Formula, System, Method, Remark, Log10 of the uptake rate on Mo(110) over that on Si3N4 (150 °C), Log10 of the uptake rate on Mo(110) over that on Si3N4 (250 °C), Log10 of the uptake rate on Mo(110) over that on Si3N4 (350 °C)
uncovered Mo(110) vs. NH₂/NH-terminated amorphous Si₃N₄ (4.3 and 4.3 per nm² respectively), "initial uptake of Mo(C6H6)2 after the inhibitor acetylacetone (enol) (100 Pa; a layer with a one-molecule gap in each cell wherever it stays), under 10 Pa of precursor", transition-state theory on optB88-vdW//r²SCAN+rVV10 (no better than guessing on published processes), "r2SCAN+rVV10 missed its lab check on sticking probabilities; first steps on ideal surfaces, not a film's selectivity; one patch of a glass that a learned potential made; the slab has a lower form; this approach missed its lab check on selectivity; uptake on Mo(110) is rough; uptake on Si3N4 may be too low", -12.2, -10.0, -8.4